Simulation summary

Experimentally, SnSe2 (CdI2 type, P-3m1) has a smallest direct gap of 1.62 eV (single crystal, 300 K, forbidden direct transitions, optical absorption edge).
Q: What does HSEsol give for 4H-stannic selenide?
A: The calculated smallest valence-to-conduction band gap at the same k-point is 1.095 eV.

Q: What does MACE-MPA-0 (machine-learned potential) give for C5Ta4V (C2/m, No. 12) (9 GPa)?
A: The mean atomic volume is 10.6 Å3/atom.

When VO2 (P42/mnm) is measured, the formation enthalpy is -713 kJ/mol (tetragonal).
Q: What does r²SCAN give for vanadium(IV) oxide(R)?
A: The formation enthalpy is -2.62 eV per atom.

Q: What does PBEsol give for Li2NbOsS6 (R-3, No. 148) (2 GPa)?
A: The volume change is -2.808 %.

Q: What does PBE give for RbS2Y (R-3m, No. 166) (-1% isotropic strain within the (11-20) plane) (remark: without LO-TO splitting)?
A: The maximum zone-center phonon frequency (no LO-TO splitting) is 266 cm⁻¹.

Q: What does LDA give for BrSbW (P-6m2, No. 187)?
A: The average DOS within approximately ±0.2 eV of the Fermi level is 0.805 states/eV per atom.

Q: What does PBE give for CuS2Ta (P63mc, No. 186) (+3% isotropic strain within the (0001) plane)?
A: The cell parameter a is 3.477 angstrom, the c-axis length is 13.08 angstrom, the mass density is 7.481 g/cm^3, the nearest-neighbor distance averaged over all atoms is 2.324 angstrom, the distance from sulfur to the closest atom in its first coordination shell is 2.212 angstrom and the first-shell S bond distance (max.) is 2.552 angstrom.

Q: What does LDA give for Co6IrNi (P-6m2, No. 187)?
A: The calculated VBM–CBM gap is 0.00 eV.

Task: estimate the LDA result for Nb2O3Se (P3m1, No. 156) (-3% isotropic strain within the (0001) plane).
Answer: average DOS within approximately ±0.2 eV of the Fermi level 1.095 states/eV per atom

Q: What does PET-OMAD-S+D3(BJ) (machine-learned potential) give for KY2CuS4 (Cmcm) (+0.5% biaxial strain in the (001) plane)?
A: The ΔE vs. the undeformed cell is 0.412 meV/atom and the mean in-plane normal stress in the tension-positive convention is 0.612 GPa.

Task: estimate the PBE+D3(BJ) result for Hf2S3Se (P3m1).
Answer: hole effective mass (harmonic mean over directions) 0.309 m_e

Q: What does r²SCAN give for NbO4Ti (Cmmm, No. 65) (+3% strain applied along the [001] axis)?
A: The average DOS within approximately ±0.2 eV of the Fermi level is 0.661 states/eV per atom.

Q: What does LDA give for InGa2AlO6 (R3) (-0.75% uniaxial strain along [1-100])?
A: The mean atomic volume is 9.9 Å3/atom.

Q: What does AM05 give for CuNi2Sn (F-43m, No. 216) (remark: doubtful: it includes the strain energy of another functional's geometry)?
A: The formation enthalpy is -0.07 eV per atom.

Task: estimate the PBEsol result for AlGaIn2O6 (R3, No. 146).
Answer: hole effective mass (harmonic mean over directions) 1.674 m_e, VRH shear modulus G 86.70 GPa, E_VRH 223.9 GPa, elastic stiffness coefficient c11 348.1 GPa and elastic stiffness coefficient c12 157.2 GPa

Task: estimate the PBEsol result for Ge4S2SeTe (Cm, No. 8) (remark: doubtful: the gap is so narrow that the bands may be inverted).
Answer: electron band mass 0.11 m_e